{"formula": "pseudomorphic Si0.5Ge0.5 on Si(001)", "case": "Ge atom (bonded to 4 Si at 2.38 to 2.40 Å; 2.6 Å from the defect's centre; 7.7 Å into the Si0.5Ge0.5 from the other interface) at interstitial H (charge -1; 7.5 Å into the Si0.5Ge0.5 from the interface) in a stack", "xc": "r2SCAN ΔSCF on HSE06 geometries", "remark": "atoms' shifts narrowly missed their lab check; one small model of the interface", "Ge 2p BE shift vs. the same atom without the defect [eV]": -0.31}
{"formula": "GeO2 on Ge(001)", "case": "Ge atom (bonded to 3 Ge at 2.49 to 2.50 Å; 3.9 Å from the defect's centre; 0.6 Å into the Ge from the interface) at interstitial H (charge -1; 2.6 Å into the amorphous GeO2 from the interface) in a stack", "xc": "r2SCAN ΔSCF on HSE06 geometries", "remark": "atoms' shifts narrowly missed their lab check; one small model of the interface; atoms move off their sites; the H stays a proton, with its electrons on the stack's own atoms", "Ge 2p CLS vs. the average BE inside defect-free Ge [eV]": -1.05}
{"formula": "diamond-cubic Ge", "case": "vacancy complexed with substitutional gallium, at the measured lattice, charge -3, atom: Ge with 4 Ge at 2.49 to 3.20 Å, 2.0 Å from the defect", "xc": "PBEsol ΔSCF on r2SCAN geometries", "remark": "such values missed their lab check; one k-point can split like atoms by about 0.3 eV", "Ge 2p core-level shift relative to the perfect crystal [eV]": -1.08}